Simulation summary

DFT-r2SCAN gives the (101̄0) 2H-silicon carbide surface in P6₃mc, hexagonal (d_slab = 8.0 Å, hydrogen termination) an excess energy per unit surface area vs. the bulk and free H₂ molecules of 0.011 J/m^2.